First-principles data

OFR2 gives phosphorus at the sulfur position (P_S) (site 2 of 2) in AlY₄S₃ [Cmmm] (1 in 12) an electronic density of states near the Fermi level (within about 0.4 eV) of 0.347 states/eV per atom.
PBEsol predicts that Ga₃NiPt₄La₂ [C222] has an electronic density of states near the Fermi level (within about 0.4 eV) of 0.621 states/eV per atom.
LDA predicts that copper at the magnesium position (Cu_Mg) in Ti₂MgO₄ [I4₁/amd] (1 in 4) (remark: doubtful: the cells may differ in a second way, such as a distortion that only some of them made, so their differences needn't come from the stated change) has an electronic density of states near the Fermi level (within about 0.4 eV) of 0.447 states/eV per atom.
r²SCAN+rVV10 gives Ti2V2Cr [Fmmm] an electronic density of states near the Fermi level (within about 0.4 eV) of 1.443 states/eV per atom.